First-principles data

HSE06 on r²SCAN geometries gives an O atom (bonded to 1 Ga and 2 Zn; 3.70 Å from the defect) at an O vacancy holding one H (charge +1; as H on metal; the missing O was bonded to 2 Ga and 1 Zn; nearest metals Ga at 1.7 Å, Zn at 1.9 Å, Ga at 2.1 Å, Ga at 2.9 Å and In at 3.5 Å) in amorphous In-Ga-Zn-O (In:Ga:Zn = 1:3:2) (remark: such values missed their lab check; a learned potential made the glass) a C_Q(¹⁷O) of 4.61 MHz.

r²SCAN+rVV10 gives a surface Ir atom (bonded to 9 Ir, and to N and Ta of the adsorbate; 0.2 Å above the adsorbate-free surface's top heavy atom) beside intact adsorbed Ta(NMe2)5 on adsorbate-free Ir (111) facet (surface coverage 0.98 nm⁻²) (remark: partly dissociated, with a bond stretched by over 18%) a shortest Ir–Ir bond length of 2.70 Å, a maximum Ir–Ir bond length of 2.84 Å, an interatomic distance of the Ir-N bond (substrate to adsorbate) of 2.14 Å and an interatomic distance of the Ir-Ta bond (substrate to adsorbate) of 2.86 Å.